Computed values

We ran r2SCAN meta-GGA on Zn_Cu^× (site 2 of 2) in orthorhombic Al3ZnCu4 in #51 (32 atoms per supercell) and found that its average displacement of first-nearest-neighbor atoms away from the defect site is 0.024 Å and its maximum host-atom displacement Δr_max is 0.120 Å.
When V_Al^× (site 1 of 2) in trigonal Al3Ru6TaTi2 in #164 (36 atoms per supercell) is calculated with r2SCAN meta-GGA, the average displacement of first-nearest-neighbor atoms away from the defect site is -0.033 Å and the maximum host-atom displacement Δr_max is 0.043 Å.
We ran r2SCAN meta-GGA on Pd_Te^× (site 2 of 8) in trigonal Pd2PtHfTe8 in #156 (36 atoms per supercell) (remark: doubtful: the result may have an error that comes from the set-up or the analysis) and found that its average displacement of first-nearest-neighbor atoms away from the defect site is -0.087 Å.
We ran r2SCAN meta-GGA on N_Al^× (next to 4 P) in trigonal Al2Ga2NP3 in #156 (32 atoms per supercell) and found that its average displacement of first-nearest-neighbor atoms away from the defect site is -0.223 Å and its maximum host-atom displacement Δr_max is 0.313 Å.
When a neutral N vacancy in Mg2Sc6N in Fm-3m (36-atom cell) is calculated with r2SCAN meta-GGA, the average displacement of first-nearest-neighbor atoms away from the defect site is 0.068 Å and the maximum host-atom displacement Δr_max is 0.068 Å.
We ran DFT (PBEsol) on Cu_Mn^× in monoclinic MnCuSeTe in #8 (32 atoms per supercell) and found that its average displacement of first-nearest-neighbor atoms away from the defect site is -0.073 Å and its maximum host-atom displacement Δr_max is 0.094 Å.
When Hg_Cd^× (site 2 of 2) in monoclinic Zn3HgCd2S6 in #6 (24 atoms per supercell) is calculated with r2SCAN meta-GGA, the average displacement of first-nearest-neighbor atoms away from the defect site is 0.020 Å and the maximum host-atom displacement Δr_max is 0.032 Å.
When V_Ag^× in cubic CoAgRb2Cl6 in #225 (40 atoms per supercell) is calculated with r2SCAN meta-GGA, the average displacement of first-nearest-neighbor atoms away from the defect site is 0.013 Å and the maximum host-atom displacement Δr_max is 0.102 Å.
We ran r2SCAN meta-GGA on a neutral Ni vacancy in IrCo2Ni in I-4m2 (32-atom cell) and found that its average displacement of first-nearest-neighbor atoms away from the defect site is -0.021 Å and its maximum host-atom displacement Δr_max is 0.024 Å.
When W_Nb^× (site 2 of 2) in monoclinic WNb2Zr2C5 in #8 (30 atoms per supercell) is calculated with r2SCAN meta-GGA, the average displacement of first-nearest-neighbor atoms away from the defect site is -0.025 Å and the maximum host-atom displacement Δr_max is 0.028 Å.
We ran r2SCAN meta-GGA on V_Ni^× in monoclinic Cu7Ni in #10 (32 atoms per supercell) and found that its average displacement of first-nearest-neighbor atoms away from the defect site is -0.017 Å and its maximum host-atom displacement Δr_max is 0.029 Å.
When a neutral Sn-on-V antisite in Ta3V4Sn in P4/mmm (32-atom cell) is calculated with r2SCAN meta-GGA, the average displacement of first-nearest-neighbor atoms away from the defect site is 0.052 Å and the maximum host-atom displacement Δr_max is 0.153 Å.
We ran DFT (PBEsol) on Al_Eu^× in trigonal Al2EuGe2 in #164 (30 atoms per supercell) and found that its average displacement of first-nearest-neighbor atoms away from the defect site is -0.143 Å and its maximum host-atom displacement Δr_max is 0.144 Å.
We ran r2SCAN meta-GGA on a neutral Al vacancy (next to 5 Al, 4 Cu and 2 Ru) in RuCu4Al5 in Cm (30-atom cell) and found that its average displacement of first-nearest-neighbor atoms away from the defect site is -0.064 Å and its maximum host-atom displacement Δr_max is 0.276 Å.
When V_Ga^× (site 8 of 8) in monoclinic Ga8Te3Se3S2 in #8 (32 atoms per supercell) is calculated with rVV10, the average displacement of first-nearest-neighbor atoms away from the defect site is -0.249 Å and the maximum host-atom displacement Δr_max is 1.174 Å.
We ran r2SCAN meta-GGA on a neutral Rh vacancy in Ir2RhAl3 in P4/mmm (24-atom cell) and found that its average displacement of first-nearest-neighbor atoms away from the defect site is -0.066 Å and its maximum host-atom displacement Δr_max is 0.066 Å.
We ran DFT (PBEsol) on a neutral Fe vacancy (8-fold site) in GdFe5 in P6/mmm (36-atom cell) and found that its average displacement of first-nearest-neighbor atoms away from the defect site is 0.015 Å and its maximum host-atom displacement Δr_max is 0.064 Å.
When V_Sb^× in tetragonal MgRbSb in #129 (48 atoms per supercell) is calculated with r2SCAN meta-GGA, the average displacement of first-nearest-neighbor atoms away from the defect site is -0.080 Å and the maximum host-atom displacement Δr_max is 0.083 Å.
We ran r2SCAN meta-GGA on Ca_Lu^× in cubic Lu2CaO4 in #227 (28 atoms per supercell) and found that its average displacement of first-nearest-neighbor atoms away from the defect site is 0.102 Å and its maximum host-atom displacement Δr_max is 0.125 Å.
When Co_Hf^× in monoclinic CoZrHfSi2 in #12 (30 atoms per supercell) is calculated with r2SCAN meta-GGA, the average displacement of first-nearest-neighbor atoms away from the defect site is -0.042 Å and the maximum host-atom displacement Δr_max is 0.136 Å.
We ran r2SCAN meta-GGA on V_Cu^× (site 2 of 3) in monoclinic Cu3Pt in #12 (32 atoms per supercell) and found that its average displacement of first-nearest-neighbor atoms away from the defect site is -0.027 Å and its maximum host-atom displacement Δr_max is 0.037 Å.
When Se_Pt^× (site 2 of 2) in trigonal Pt3TiSe8 in #164 (36 atoms per supercell) is calculated with r2SCAN+D3(BJ), the average displacement of first-nearest-neighbor atoms away from the defect site is 0.129 Å and the maximum host-atom displacement Δr_max is 0.141 Å.
When a neutral Nb-on-Ta antisite (8-fold site) in Ta3NbMo2 in P4/mmm (24-atom cell) is calculated with r2SCAN meta-GGA, the average displacement of first-nearest-neighbor atoms away from the defect site is -0.002 Å and the maximum host-atom displacement Δr_max is 0.012 Å.
When V_Cu^× (site 1 of 3) in monoclinic Cu3TiO4 in #10 (32 atoms per supercell) is calculated with r2SCAN meta-GGA, the average displacement of first-nearest-neighbor atoms away from the defect site is 0.217 Å and the maximum host-atom displacement Δr_max is 0.217 Å.